Calculated properties

Cu₃VSe₂S₂ in Cmm2 by B3LYP (remark: doubtful: it includes the strain energy of another functional's geometry) → energy relative to the composition-weighted average of Cu₃VS₄ and Cu₃VSe₄ in their P-43m forms -1.018 meV per atom